We ran r2SCAN with HSE06's shift on Se<sub>0.57</sub>Ge<sub>0.38</sub>Sn<sub>0.05</sub> glass (remark: a learned potential made the glass; this method failed a lab check: Tauc gap, between like materials) and found that its theoretical optical band gap (Tauc) is 1.19 eV.
We ran r²SCAN on Si<sub>0.43</sub>Te<sub>0.57</sub>O<sub>x</sub> glass (remark: a learned potential made the glass) and found that its ε<sub>s</sub> is 15.3.
When silicon boron aluminum lanthanum oxynitride glass (B/(Si+B+Al+La) = 0.24, Al/(Si+B+Al+La) = 0.18, La/(Si+B+Al+La) = 0.17, N/(N+O) = 0.18) is calculated with r2SCAN with HSE06's shift (remark: a learned potential made the glass), the real part of the refractive index at 633 nm is 1.716.
When Ta<sub>0.4</sub>Hf<sub>0.35</sub>Mg<sub>0.25</sub>O<sub>1.95</sub> glass is calculated with r2SCAN with HSE06's shift (remark: a learned potential made the glass), the theoretical optical band gap (Tauc) is 5.01 eV and the real part of the refractive index at 633 nm is 2.021.
We ran r²SCAN on amorphous Ta72Al28 oxide (remark: a learned potential made the glass) and found that its ε<sub>s</sub> is 13.1.
When InZnSnO<sub>x</sub> glass (In:Zn:Sn = 54:38:8) is calculated with r²SCAN (remark: a learned potential made the glass), the ε<sub>s</sub> is 14.9.
We ran r²SCAN on glassy Fe<sub>0.61</sub>B<sub>0.31</sub>Zr<sub>0.08</sub> (remark: a learned potential made the glass) and found that its density is 7.050 g/cm^3, its mean number of nearest neighbours is 11.8, its average bond distance is 2.458 Å and its formation energy per atom (E<sub>form</sub>) is -0.0828 eV per atom.
When amorphous As38Ge25Te37 is calculated with r²SCAN (remark: a learned potential made the glass), the ε<sub>s</sub> is 20.3.
We ran r²SCAN on Si<sub>0.7</sub>B<sub>0.24</sub>Sr<sub>0.06</sub>O<sub>1.82</sub> glass (remark: a learned potential made the glass) and found that its ε<sub>s</sub> is 4.18.
We ran r²SCAN on S<sub>0.43</sub>Sb<sub>0.34</sub>Se<sub>0.23</sub> glass (remark: a learned potential made the glass) and found that its ε<sub>s</sub> is 16.8.
We ran r2SCAN+rVV10 on amorphous C55Si28H17 at 2.221 g/cm³ (remark: a learned potential made the glass) and found that its Young's modulus is 172 GPa, its average bond distance is 1.807 Å, its formation energy per atom (E<sub>form</sub>) is 0.292 eV per atom and its pressure (−Tr(σ)/3) is -3.1 GPa.
When amorphous Si65Al35 oxynitride with 48% N is calculated with r2SCAN+rVV10 (remark: a learned potential made the glass), the density is 2.937 g/cm^3, the Young's modulus is 175 GPa, the ⟨CN_cation⟩ is 4.08, the average bond distance is 1.748 Å and the formation energy per atom (E<sub>form</sub>) is -2.07 eV per atom.
We ran r2SCAN with HSE06's shift on Ge<sub>0.33</sub>As<sub>0.28</sub>Se<sub>0.23</sub>S<sub>0.16</sub> glass (remark: a learned potential made the glass) and found that its real part of the refractive index at 1550 nm is 3.063.
When amorphous Ge44Si23Te20Se13 is calculated with r²SCAN (remark: a learned potential made the glass), the ε<sub>s</sub> is 17.0.
When In<sub>0.42</sub>Sn<sub>0.24</sub>Al<sub>0.22</sub>Zn<sub>0.12</sub>O<sub>1.56</sub> glass is calculated with r2SCAN+rVV10 (remark: a learned potential made the glass), the density is 5.961 g/cm^3, the Young's modulus is 117 GPa, the ⟨CN_cation⟩ is 5.34, the average bond distance is 2.050 Å and the formation energy per atom (E<sub>form</sub>) is -2.05 eV per atom.
We ran HSE on Te-Ge glass (40 at.% Ge, balance Te) (remark: a learned potential made the glass) and found that its theoretical E<sub>g</sub> excluding tail states is 1.17 eV.
We ran r2SCAN with HSE06's shift on In<sub>0.81</sub>Ge<sub>0.13</sub>Zn<sub>0.06</sub>O<sub>1.53</sub> glass (remark: a learned potential made the glass) and found that its real part of the refractive index at 633 nm is 2.106.
We ran r2SCAN with HSE06's shift on Se<sub>0.42</sub>As<sub>0.27</sub>Ge<sub>0.22</sub>Te<sub>0.09</sub> glass (remark: a learned potential made the glass; this method failed a lab check: Tauc gap, between like materials) and found that its theoretical optical band gap (Tauc) is 1.13 eV.
We ran r²SCAN on amorphous Si68P25Zn7 oxide (remark: a learned potential made the glass) and found that its ε<sub>s</sub> is 4.36.
We ran r2SCAN+rVV10 on silicon-hydrogen glass (55 at.% Si and 45 at.% H, 2.145 g/cc) (remark: a learned potential made the glass) and found that its Young's modulus is 81.2 GPa, its mean number of nearest neighbours is 4.02, its average bond distance is 2.309 Å, its formation energy per atom (E<sub>form</sub>) is 0.226 eV per atom and its pressure (−Tr(σ)/3) is 7.8 GPa.
When glassy zinc germanium indium tin oxide (Ge/(Zn+Ge+In+Sn) = 0.24, In/(Zn+Ge+In+Sn) = 0.17, Sn/(Zn+Ge+In+Sn) = 0.13) is calculated with r2SCAN with HSE06's shift (remark: a learned potential made the glass), the real part of the refractive index at 633 nm is 1.980.
When amorphous Mg50Si30Al10Ta10 oxide is calculated with r²SCAN (remark: a learned potential made the glass), the formation energy per atom (ΔE<sub>f</sub>) is -2.947 eV per atom.
We ran r²SCAN on Te<sub>0.69</sub>Si<sub>0.31</sub> glass (remark: a learned potential made the glass) and found that its ε<sub>s</sub> is 10.8.
We ran r2SCAN with HSE06's shift on amorphous Ge35As31Te34 (remark: a learned potential made the glass) and found that its real part of the refractive index at 1550 nm is 4.649.